{"compound": "Sc₂InN₃", "space_group": "C2/m", "system": "C2/m order with 39% unlike pairs", "method": "PBE", "remark": "doubtful: it includes the strain energy of another functional's geometry", "relative energy taking the C2/m atomic ordering with 44% unlike-species pairs as zero [meV/atom]": 0.934}